rev-vdW-DF2 predicts that the reaction SiICH3* → CH3* + SiI* on Si-terminated C49-TiSi2(021) (axes a < c < b) has a breaking C-Si bond distance at the TS of 2.14 angstrom, an absolute value of the transition-state imaginary frequency, frozen slab of 249 cm-1, a transition-state net Bader charge of the adsorbate of -0.37 e and a ZPE difference between transition state and initial state of -0.06 eV.